Calculated properties

formula & symmetry & system & theory & remark & result \\
\hline
beryllium telluride (BeTe) & F-43m, no. 216 & pure shear stress on the (111) plane in the [-1-12] direction & r²SCAN & this method missed its lab check & τ$_{ideal}$ (true shear stress, first peak) 10.8 GPa; theoretical shear strength normalised by the shear modulus 0.298 \\
TS1 for aqueous HF$_2$⁻/NH$_4$⁺ cleavage of the Si-N bond in the silicon nitride cluster Si(NH$_2$)F$_2$-N(SiH$_3$)$_2$ & - & 3 further explicit waters, etchant at 1 mol/L, its parts already together, associative path; at this point: Si-F forms and H transfer & B3LYP-D4/C-PCM & - & distance between the central Si and the leaving N 1.707 angstrom; magnitude of the unstable-mode frequency 114 1/cm; bond-forming Si–F distance 2.401 angstrom; attack angle relative to the bond to the leaving group 82 ° \\
amorphous In-Ga-Zn oxide (In:Ga:Zn = 1:1:4) & - & Zn atom (bonded to 4 O at 1.97 to 2.09 Å), defect-free, quenched sample 6 & LAK on r2SCAN geometries & such values missed their lab check; a learned potential made the glass & ⁶⁷Zn quadrupole coupling C_Q (eQV_zz/h) 15.3 MHz \\
amorphous InGaZnO_x (In/Ga/Zn molar ratio 1/3/6) & - & Ga atom (bonded to 4 O; 3.92 Å from the defect) at an O vacancy (charge 0; the missing O was bonded to 2 Ga and 2 Zn; nearest metals Ga at 1.5 Å, Zn at 1.6 Å, Zn at 2.3 Å, Ga at 2.7 Å and Ga at 3.5 Å) & HSE06 on r2SCAN geometries & such values missed their lab check; a learned potential made the glass & quadrupole interaction constant C_Q of the ⁷¹Ga nucleus 20.8 MHz \\
the reaction NHN* → NH* + N* on Ir(100) & - & - & rev-vdW-DF2 & this method missed its lab check & intrinsic activation energy of the surface step, from the adsorbed reactant 0.51 eV \\
Ga-Zn-O in the amorphous phase (Ga:Zn at. ratio 2:1) & - & O atom (neighbours Ga at 1.85 Å (which has 4 O), Ga at 1.87 Å (4 O), Ga at 1.92 Å (4 O); 3.99 Å from the defect) at an O vacancy (charge +2; the missing O was bonded to 2 Ga and 1 Zn; nearest metals Ga at 2.1 Å, Zn at 2.1 Å, Ga at 2.5 Å, Zn at 2.8 Å and Ga at 3.1 Å), 1 eV smearing, energy calibration from the experimental ZnO peak position & r2SCAN with half a core hole & not checked against measurements; a learned potential made the glass; includes a lasting rearrangement of the glass & oxygen K-edge photoabsorption cross section at peak 1 of 2 1.41 Mb; O K-edge XAS peak cross-section (peak 2 of 2) 0.66 Mb \\
polar orthorhombic (Pca21) ZrO2 & - & (011) film at +2% biaxial strain, uniform polarization reversal with the polar and spacer layers swapping roles & LDA & the same calculation in r2SCAN+rVV10 missed its lab check; real films switch at far lower fields & intrinsic switching field from the maximum slope of the energy path, forward 10.7 MV/cm; E$_c$,int from the path's maximum slope, backward direction 10.6 MV/cm \\
Ga-Zn-O in the amorphous phase (Ga:Zn at. ratio 1:2) & - & Zn atom (bonded to 4 O; 3.50 Å from the defect) at interstitial H (charge -1; as H on metal; nearest metals Zn at 1.6 Å, Zn at 1.7 Å, Zn at 2.0 Å, Zn at 2.7 Å and Zn at 3.4 Å) & r²SCAN & not checked against measurements; a learned potential made the glass; usually not the lowest form at this charge; without the cell's charged background, about 0.2 eV higher per unit of positive charge; with the core hole its sign may differ & initial-state zinc 1s core-electron binding energy minus its mean value in the film without defects 0.25 eV; initial-state contribution to the Zn 1s binding energy shift, referenced to the same atom with no defect present -0.06 eV \\
otherwise H-passivated C(110) diamond surface & - & reaction H(g) + NH2* → NH* + H2(g) (abstraction by a radical) at a surface C atom, adjacent C-H group, surface supercell of 1.07 nm² & RPBE//r2SCAN+rVV10 & r2SCAN+rVV10 missed its lab check on barriers & E$_a$ (relative to the adsorbed state) 0.03 eV; energy of the transition state above the separated reactants 0.01 eV; E$_b$,rev referenced to the adsorbed products 0.61 eV; overall reaction barrier, maximum energy rise from any state to a subsequent state, including product desorption 0.03 eV \\
antipolar Pbca-HfO$_2$ with 12.5% of the host cations replaced by cerium & - & +2% biaxial strain relative to the polar phase's (111) plane, lowest-energy orientation for this phase, one Hf$_{28}$Ce$_4$O$_{64}$ SQS cell & PBEsol & not checked against measurements & pseudocubic short-axis length 5.108 angstrom; intermediate pseudocubic lattice constant 5.139 angstrom; max(a$_{pc}$, b$_{pc}$, c$_{pc}$) 5.297 angstrom \\
H-passivated GaN(0001) & - & reaction N2H4(g) + H* → N2H3* + H2(g) (exchange with a surface group; the molecule's H atom bonds to the surface group's H atom, and the rest of the molecule stays on the surface) at a surface Ga atom, fractional H surface coverage 0.75, slab supercell with 1.05 nm² surface area per side & transition-state theory on ωB97M-V//r2SCAN+rVV10 & not checked against measurements & decadic logarithm of the rate per available site in 1/s, from the gas phase over the barrier, at 1 Torr and 700 °C 2.9; decadic logarithm of the rate per available site in 1/s, from the gas phase over the barrier, at 1 Torr and 900 °C 2.7; decadic logarithm of the rate per available site in 1/s, from the gas phase over the barrier, at 1 Torr and 1100 °C 2.6; common logarithm of the rate constant in s⁻¹ for going from an intermediate over the barrier at 700 °C 3.7; common logarithm of the rate constant in s⁻¹ for going from an intermediate over the barrier at 900 °C 5.4; common logarithm of the rate constant in s⁻¹ for going from an intermediate over the barrier at 1100 °C 6.6 \\
O vacancy with added H near the Si$_4$O$_5$N$_2$/Si(001) interface & - & 0.6 Å deep in Si, measured from interface 2 & HSE06 & one site in one model; this method missed its lab check & isotropic 29Si hyperfine parameter at the most spin-polarized atom in charge state 0 -229.0 MHz \\